RPBE on rescaled PBEsol geometries predicts that atomic chlorine adsorbed on the (111) surface of Co (cobalt) (space group Fm-3m, cubic) (Cl in a mid-terrace hcp site on unreconstructed vicinal (332), coordinated to 3 terrace Co, close-packed B-type steps (triangular microfacet), terrace width 11.3 Å, one Cl per 7.3 Å of step) has a magnetic moment of Cl of 0.1 μB.